DFT results

| Compound | Space group | System | Method | Result | observed |
|---|---|---|---|---|---|
| Pd₃S | Cmcm | - | r²SCAN | unit-cell edge length a 7.358 Å; lattice constant b 5.353 Å; c 6.409 Å; ρ_calc 9.245 g cm⁻³; average nearest-neighbour interatomic distance 2.321 Å; minimum distance between any two atoms 2.300 Å | Pd3S (orthorhombic high-temperature phase, Ama2): density = 9.58 g/cm³ (quenched, direct density measurement) |
| CaRuB | P4/nmm | - | r²SCAN | unit-cell edge length a 3.988 Å; c 8.058 Å; ρ_calc 3.938 g cm⁻³; average nearest-neighbour interatomic distance 2.374 Å; minimum distance between any two atoms 2.094 Å | - |
| Co₄Pt₅Cu | P4/mmm | Fe-for-Co substitution (site 2 of 2), 25% Fe doping | r²SCAN | unit-cell edge length a 2.702 Å; c 18.46 Å; mean distance between the dopant and its 12 nearest neighbours 2.682 Å; per-atom volume change ΔV/V0 0.821 % | - |
| TaS₂ | C2/m | - | rVV10 | unit-cell edge length a 5.900 Å; lattice constant b 3.403 Å; c 12.22 Å; ρ_calc 6.731 g cm⁻³; average nearest-neighbour interatomic distance 2.498 Å; mean bond length at the S site for 3-fold coordination 2.498 Å | TaS2 (hexagonal): density = 6.86 g/cm³ (298 K) |
| SrIn₂P₂ | R3̄m | Zn-for-In substitution, 1 out of 14 | r²SCAN | unit-cell edge length a 4.128 Å; c 26.56 Å; mean distance between the dopant and its 4 nearest neighbours 2.528 Å; per-atom volume change ΔV/V0 -1.165 % | - |
| KLiCrO₄ | I4̄ | Mo-for-Cr substitution, 1 out of 4 | r²SCAN | unit-cell edge length a 5.562 Å; c 8.034 Å; mean distance between the dopant and its 4 nearest neighbours 1.766 Å; per-atom volume change ΔV/V0 2.116 % | - |
| Ge₃Si₂C | P3m1 | Ga-for-Si substitution (site 1 of 2), 1 out of 18 | r²SCAN | unit-cell edge length a 3.711 Å; c 9.210 Å; mean distance between the dopant and its 4 nearest neighbours 2.332 Å; per-atom volume change ΔV/V0 0.036 % | - |
| SrRh₆GeAs₃ | P6̄m2 | Sb-for-As substitution, 1 out of 9 | r²SCAN | unit-cell edge length a 7.266 Å; c 3.851 Å; mean distance between the dopant and its 6 nearest neighbours 2.623 Å; per-atom volume change ΔV/V0 1.382 % | - |
| MgB₇ | C2/m | P-for-B substitution (site 1 of 5), 1 out of 56 | r²SCAN | unit-cell edge length a 10.06 Å; lattice constant b 10.55 Å; c 5.967 Å; mean distance between the dopant and its 6 nearest neighbours 1.996 Å; per-atom volume change ΔV/V0 1.629 % | - |
| L12 MnPt₃ | Pm3̄m | Al-for-Pt substitution, 1 out of 24 | r²SCAN | unit-cell edge length a 3.905 Å; mean distance between the dopant and its 12 nearest neighbours 2.735 Å; per-atom volume change ΔV/V0 -0.199 % | - |
| HfTeHI | R3m | - | HSE06+D3 | unit-cell edge length a 3.715 Å; c 22.49 Å; ρ_calc 8.041 g cm⁻³; average nearest-neighbour interatomic distance 2.519 Å; mean bond length at the Te site for 6-fold coordination 2.884 Å | - |
| AgIn₄ | I4/mmm | - | r²SCAN | unit-cell edge length a 3.302 Å; c 21.91 Å | - |
| ordered In₀.₅Al₀.₅Sb | R3m | Cd-for-Al substitution, 1 out of 7 | r²SCAN | unit-cell edge length a 4.501 Å; c 22.25 Å; mean distance between the dopant and its 4 nearest neighbours 2.814 Å; per-atom volume change ΔV/V0 0.822 % | - |
| Ca₃Cu₃As₂Sb | P6̄2m | - | r²SCAN | unit-cell edge length a 6.932 Å; c 4.287 Å; ρ_calc 5.422 g cm⁻³; average nearest-neighbour interatomic distance 2.768 Å; mean bond length at the As site for 9-fold coordination 2.859 Å | - |
| V₄AuCuC₂ | P6̄m2 | Pt-for-Cu substitution, 1 out of 4 | r²SCAN | unit-cell edge length a 2.898 Å; c 13.08 Å; mean distance between the dopant and its 12 nearest neighbours 2.790 Å; per-atom volume change ΔV/V0 0.343 % | - |
| ordered In₀.₇₅Ga₀.₁₂₅Al₀.₁₂₅P | R3m | - | r²SCAN | unit-cell edge length a 4.097 Å; c 80.50 Å | - |
| NiCuZnAl | P4mm | - | r²SCAN | unit-cell edge length a 2.892 Å; c 5.807 Å | - |
| In₂Al₄As₃Sb₃ | P1 | - | r²SCAN | unit-cell edge length a 4.283 Å; lattice constant b 7.427 Å; c 11.33 Å | - |
| ordered Cs₀.₅Rb₀.₅Na₂P | Pmm2 | - | HSE | unit-cell edge length a 4.965 Å; lattice constant b 6.844 Å; c 7.297 Å; ρ_calc 2.493 g cm⁻³; average nearest-neighbour interatomic distance 3.112 Å; mean bond length at the P site for 6-fold coordination 2.945 Å | - |
| Ga8N3P3Sb2 | P1 | C substituting for N (site 3 of 3), 1 in 6 | r²SCAN | unit-cell edge length a 3.612 Å; lattice constant b 6.979 Å; c 12.77 Å; mean distance between the dopant and its 4 nearest neighbours 1.984 Å; per-atom volume change ΔV/V0 -0.600 % | - |
| Fe2PtNi | R-3m | - | GGA-PBEsol | unit-cell edge length a 2.611 Å; c 25.08 Å; ρ_calc 12.29 g cm⁻³; average nearest-neighbour interatomic distance 2.514 Å; minimum distance between any two atoms 2.482 Å | - |
| Pb8Se3Te5 | P2/m | Sb substituting for Te (site 1 of 3), 1 in 10 | r²SCAN | unit-cell edge length a 9.003 Å; lattice constant b 6.403 Å; c 10.12 Å; mean distance between the dopant and its 6 nearest neighbours 3.166 Å; per-atom volume change ΔV/V0 -0.527 % | - |
| NbSn₃S₈ | C2/m | - | r2SCAN+D3(BJ) | unit-cell edge length a 13.35 Å; lattice constant b 3.582 Å; c 12.84 Å; ρ_calc 4.345 g cm⁻³; average nearest-neighbour interatomic distance 2.521 Å; lattice parameter β (conventional cell) 118.5 ° | - |
| GdVO4 | I41/amd | Er substituting for Gd, 1 in 6 | GGA-PBEsol | unit-cell edge length a 7.171 Å; c 6.278 Å; mean distance between the dopant and its 8 nearest neighbours 2.358 Å; per-atom volume change ΔV/V0 -0.696 % | - |
| Pd₈Au₃ | - | thin (100)-oriented layer, t_film ≈ 8 Å, surface ∥ parent {510}_cubic | GGA-PBEsol | unit-cell edge length a 3.922 Å; lattice constant b 10.03 Å; average nearest-neighbour interatomic distance 2.712 Å; out-of-plane distance between the outermost atoms 7.794 Å | - |
| TiCo₆Al₅ | Cmmm | - | r²SCAN | unit-cell edge length a 4.017 Å; lattice constant b 12.06 Å; c 5.706 Å; ρ_calc 6.445 g cm⁻³; average nearest-neighbour interatomic distance 2.456 Å; minimum distance between any two atoms 2.454 Å | - |
| Li2Co3NbO8 | P63mc | - | GGA-PBEsol | unit-cell edge length a 5.693 Å; c 9.225 Å | - |
| ordered Cd₀.₆Hg₀.₄S₀.₆Se₀.₄ | C2 | In-for-Hg substitution, 1 out of 6 | r²SCAN | unit-cell edge length a 13.45 Å; lattice constant b 6.015 Å; c 9.512 Å; mean distance between the dopant and its 4 nearest neighbours 2.539 Å; per-atom volume change ΔV/V0 1.081 % | - |
| Zn2SiO4-V | Imma | Cd substituting for Zn (site 2 of 3), 1 in 8 | r²SCAN | unit-cell edge length a 5.788 Å; lattice constant b 11.57 Å; c 8.485 Å; mean distance between the dopant and its 6 nearest neighbours 2.241 Å; per-atom volume change ΔV/V0 2.730 % | - |
| KCaClBr2 | Cmcm | Rb substituting for K, 1 in 6 | r²SCAN | unit-cell edge length a 4.261 Å; lattice constant b 14.17 Å; c 10.26 Å; mean distance between the dopant and its 8 nearest neighbours 3.422 Å; per-atom volume change ΔV/V0 0.987 % | - |
| Ba2Mg3Ag | R-3m | Cs substituting for Ba, 1 in 8 | r²SCAN | unit-cell edge length a 6.393 Å; c 16.43 Å; mean distance between the dopant and its 16 nearest neighbours 3.944 Å; per-atom volume change ΔV/V0 1.924 % | - |
| YbCd | Pm3̄m | - | r²SCAN | unit-cell edge length a 3.743 Å | a = 3.809 Å (CsCl type, 298 K) |